Calculated properties

SiH$_{3}$SiHSiH$_{3}$ adsorbed on the Co/Si-terminated (100) surface of CoSi precovered with 0.6 iPr-dad per nm², 1.56 nm² cell, iPr-dad: 1,4-diisopropyl-1,4-diazabutadiene
functional: optB88-vdW//rev-vdW-DF2
remark: the same calculation in rev-vdW-DF2 missed its lab check on clean surfaces; the clean surface's cell may differ in width
ΔE$_{ads}$ relative to the clean surface (positive = weaker adsorption): -0.13 eV

amorphous In-Ga-Zn-O (In:Ga:Zn = 2:1:3), O atom (bonded to 2 Ga and 1 Zn; 2.65 Å from the defect) at interstitial H (charge +1; as a hydroxyl; nearest metals Ga at 2.4 Å, In at 2.5 Å, Zn at 2.6 Å, Zn at 2.7 Å and In at 3.2 Å)
functional: LAK on r2SCAN geometries
remark: such values missed their lab check; a learned potential made the glass; includes a lasting rearrangement of the glass
¹⁷O quadrupolar coupling constant C_Q: 3.64 MHz

rutile TiO2 (space group P42/mnm), Y on Ti's site, charge 0, spin 1/2, about C1 symmetry, nucleus: O with 2 Ti at 1.89 to 1.90 Å and 1 Y at 2.18 Å, 2.67 Å from the atom with the most spin
functional: DFT-HSE06
site-projected net spin of p character (PAW sphere): 0.021 electrons

amorphous In-Ga-Zn-O (In:Ga:Zn = 4:1:1), O atom (bonded to 1 In, 1 Ga and 1 Zn; to 2 In, 1 Ga and 1 Zn without the defect; 2.48 Å from the defect) at an O vacancy holding two H (charge 0; as two H on metals; the missing O was bonded to 4 In; nearest metals In at 2.1 Å, In at 2.2 Å, In at 2.3 Å, In at 2.4 Å and Ga at 3.2 Å)
functional: DFT-r2SCAN
remark: not checked against measurements; a learned potential made the glass; with the core hole its sign may differ
initial-state ΔBE(O 1s) vs. the O mean in the defect-free film: -0.20 eV
initial-state chemical shift of the O 1s XPS binding energy from the same atom's defect-free value: -0.19 eV

isolated Mo atom adsorbed on 1L-WSe$_{2}$ at +1.5% biaxial strain
functional: rev-vdW-DF2
remark: the same calculation in r2SCAN+rVV10 missed its lab check on metal adatoms; a closer site of lower spin may have been missed
atomic adsorption energy with respect to the isolated atom (negative means binding): -0.885 eV

an As vacancy with added H near the interface of Al2O3 on cation-terminated In0.5Ga0.5As(001), 4.9 Å into the In0.5Ga0.5As from interface 1, the upper cation-terminated (001) face of In0.5Ga0.5As against Al2O3
functional: HISS
remark: one site in one model; the same calculation in HSE06 missed its lab check
E(+2/0) − E$_{V}$, with E$_{V}$ of In$_{0.5}$Ga$_{0.5}$As: 0.52 eV

beta-Ga2O3 (space group C2/m, No. 12), technetium substitutional on gallium, charge +3, spin 1/2, on the Ga site with 4 O at a mean 1.84 Å, about Cs symmetry, nucleus: O with 1 Tc at 1.73 Å and 2 Ga at 2.19 to 2.20 Å, 1.73 Å from the atom with the most spin
functional: r2SCAN on HSE06 geometries
remark: in a test radical the isotropic part was over 25% off the all-electron value
isotropic part of the ¹⁷O hyperfine tensor: -11.5 MHz
axial component of the ¹⁷O hyperfine tensor, (A∥ − A$_{iso}$)/2: -15.4 MHz

bare monoclinic HfO2(-111), surface Hf atom (bonded to 6 O, and to Co of the adsorbate; 1.1 Å below the adsorbate-free surface's top heavy atom) beside intact adsorbed CoCp(CO)2, coverage 0.76 per nm²
functional: HSE06 ΔSCF on r2SCAN+rVV10 geometries
remark: its lab check passed, but had no case like this; its calibration, in a metal, may not carry over; less sure, as electrons probably drifted into a level that the hole pulls down; less sure for a transition metal in a compound
Hf 4f7/2 binding energy (referenced to the vacuum level of the adsorbate-free surface, calibrated to one measured line): 21.58 eV

W(110)/wz-ZnO(0001)/W(110) heterostructure under short-circuit conditions, 8 cation planes thick, bcc W strained to fit the film, single domain, planes counted from the interface that the polarization points away from
functional: r2SCAN+rVV10
remark: not checked against measurements; an interface reacted
average cation charge from Bader analysis in cation layer 7: 1.19 e
average cation charge from Bader analysis in cation layer 8: 0.62 e

SiO2 on Si(001) (model 3), Si dangling bond (backed by three Si, a centre of the Pb family) with Al in place of the Si near the interface, 0.9 Å into the Si from interface 1
functional: DFT-r2SCAN
remark: one site in one model; not checked against measurements
passivation reaction energy (negative if exothermic) exchanging atoms with fcc Al and Si (Fermi level at mid-gap of Si): 0.14 eV

surface reaction SiHCl$_{3}$* → SiHCl$_{2}$* + Cl* on silicon-terminated tetragonal MoSi$_{2}$(112) precovered with 8.1 CO/nm², 1.24 nm² of surface per periodic cell
functional: harmonic transition-state theory on rev-vdW-DF2
remark: this method missed its lab check on clean surfaces' barriers; the layer has a lower arrangement that the search missed; the barrier may be too high, as the path starts above the reactants' lowest state; the surface itself rearranges; counts from the reactant's rearranged layer; the top may be too high, as its layer is in a higher form than the reactant's; may include a further rebuilding of the surface; a lower path, on which other bonds change too, may exist; may be too fast, as any rise to the separated fragments isn't counted
log10(reaction probability per collision from the gas) at 300 °C, site blocking by the layer ignored: -15.0

Si dangling bond with two Si and one O back bonds near the Si(001)/HfSiO$_{4}$ interface, 0.7 Å into the Si from interface 1, the upper (001) face of Si against HfSiO4, total charge -1, reaction: Si-H → H in one of that atom's back bonds
functional: HISS + transition-state theory with a kT/h prefactor
remark: one path at one site in one model; a carrier stays in the bands, so the reacting atoms have another charge; the same calculation in HSE06 missed its lab check
decadic logarithm of the forward rate constant in 1/s, corrected for zero-point energy, at 125 °C: -14.7
decadic logarithm of the forward rate constant in 1/s, corrected for zero-point energy, at 400 °C: -3.2

boron nitride (BN) (space group F$\bar{4}$3m), C$_{\mathrm{B}}$-Mg$_{\mathrm{B}}$ complex, charge -1, spin 1/2, about C1 symmetry, nucleus: B with 4 N at 1.50 to 1.58 Å, 2.36 Å from the atom with the most spin
functional: DFT-HSE06
remark: this charge is never the stable one
¹¹B quadrupolar coupling constant C$_{Q}$: -0.42 MHz
EFG asymmetry parameter η: 0.59
integrated spin magnetization in the atom's Voronoi volume: 0.022 electrons
integrated s spin density inside the atomic PAW sphere: 0.005 electrons
site-projected net spin of p character (PAW sphere): 0.012 electrons

amorphous Al2O3 on amorphous InGa3Zn2O8, O atom (bonded to 4 Al at 1.89 to 2.13 Å; 2.6 Å from the defect's centre; 1.9 Å into the amorphous Al2O3 from the interface) at an O vacancy (charge 0; 1.9 Å into the amorphous Al2O3 from the interface) in a stack
functional: r2SCAN ΔSCF on HSE06 geometries
remark: atoms' shifts narrowly missed their lab check; one small model of the interface
O 1s chemical shift relative to the same atom in the absence of the defect: 0.65 eV

NH3 adsorbed on Rh(211) precovered with 1.7 (EtCp) per nm², 1.78 nm² cell
functional: rev-vdW-DF2
remark: this method missed its lab check on clean surfaces
adsorption energy E$_{ads}$ (negative = bound): -0.98 eV

α-cristobalite SiO$_{2}$(101) with a single-silanol density of 4.9 nm⁻², band of the Si-O stretch of OH bonded to Hf and Si (one mode per cell) at the reacting site before the step O-HfCl3* + O → O-HfOCl2* + Cl (earlier: HfCl4 binds at O-H and loses Cl as HCl), cell covering 1.6 square nanometres
functional: rev-vdW-DF2
remark: such values missed their lab check in r2SCAN+rVV10; less sure, as it couples to atoms that were held
ω$_{harm}$: 799 1/cm